In2Al6As6BiSb (Cm) | PBE0-1/3 | calculated electronic band gap 1.83 eV
lithium lutetium niobium oxide (LiLu2NbO6) (P21/c), +0.8% (010) biaxial strain | GGA-PBEsol | volume per atom 11.5 Å³/atom